DFT results

Task: estimate the r²SCAN result for Dy₆CdTiO₁₂ (Cm, no. 8).
Answer: crystallographic density Dx 8.13 g/cc and energy relative to the most stable decomposition products 45 meV atom⁻¹

Q: What does r²SCAN give for BaLa₃LuSi₃O₁₃ (P6₃, no. 173)?
A: The crystallographic density Dx is 5.81 g/cc, the energy relative to the most stable decomposition products is 6 meV atom⁻¹ and the cohesive energy is 6.82 eV/atom.

Task: estimate the r²SCAN result for In₃SbO₆ (R3̄, no. 148).
Answer: crystallographic density Dx 6.74 g/cc, energy relative to the most stable decomposition products 194 meV atom⁻¹ and cohesive energy 4.22 eV/atom

Task: estimate the optB86b-vdW result for CsNdCuTe3 (R3m).
Answer: crystallographic density Dx 5.72 g/cc, energy relative to the most stable decomposition products 132 meV atom⁻¹ and N(EF) 0.56 per eV per atom

Task: estimate the r²SCAN result for VOs₃B₄ (P6̄m2, no. 187).
Answer: crystallographic density Dx 13.52 g/cc, energy relative to the most stable decomposition products 170 meV atom⁻¹, cohesive energy 6.94 eV/atom and N(EF) 0.36 per eV per atom

Task: estimate the r²SCAN result for BaCu₂Zn₉ (I4₁/amd, no. 141).
Answer: crystallographic density Dx 7.34 g/cc, energy relative to the most stable decomposition products 10 meV atom⁻¹, cohesive energy 2.11 eV/atom and N(EF) 0.30 per eV per atom

Q: What does r²SCAN give for Mg₂CdS₃ (Cmc2₁, no. 36)?
A: The crystallographic density Dx is 3.04 g/cc, the energy relative to the most stable decomposition products is 13 meV atom⁻¹ and the cohesive energy is 3.59 eV/atom.

Experiment gives TaS2 (P63/mmc) a density of 6.86 g/cm³ (hexagonal).
Task: estimate the r2SCAN+rVV10 result for 2H-TaS2 (P63/mmc).
Answer: crystallographic density Dx 6.96 g/cc, energy relative to the most stable decomposition products -12 meV atom⁻¹ and N(EF) 0.56 per eV per atom

Q: What does r²SCAN give for CaAs₂O₆ (P3̄1m, no. 162)?
A: The crystallographic density Dx is 4.59 g/cc and the cohesive energy is 4.70 eV/atom.

Q: What does r2SCAN+rVV10 give for Mo₈BS₁₆Br₃ (R32, no. 155)?
A: The crystallographic density Dx is 4.50 g/cc, the energy relative to the most stable decomposition products is 10 meV atom⁻¹ and the cohesive energy is 4.78 eV/atom.

When Ru2B3 (hexagonal, P63/mmc) is measured, the density is 8.32 g/cm³ (theoretical density from lattice).
Q: What does r²SCAN give for Ru₂B₃ (R3̄m, no. 166)?
A: The crystallographic density Dx is 8.31 g/cc, the energy relative to the most stable decomposition products is 86 meV atom⁻¹, the cohesive energy is 6.48 eV/atom and the N(EF) is 0.25 per eV per atom.

Q: What does r2SCAN+U give for ZnFeO₂ (P4₂/mmc, no. 131)?
A: The crystallographic density Dx is 5.28 g/cc and the energy relative to the most stable decomposition products is 51 meV atom⁻¹.